Q: What does r²SCAN give for Li6Ca3Mg2O8 [R3m]?
A: The formation energy per atom is -2.5 eV/atom.